Simulation summary

According to r2SCAN, InRh2Nb2Sb in I-42d (remark: doubtful) has an electron effective mass of 0.25 electron masses. According to rev-vdW-DF2, neutral Va_{Ti} in WTi2Ge2 in P4/mbm (30-atom supercell, referenced to the pure elements) (remark: doubtful: it includes the strain energy of another functional's geometry) has a formation energy of 2.42 eV.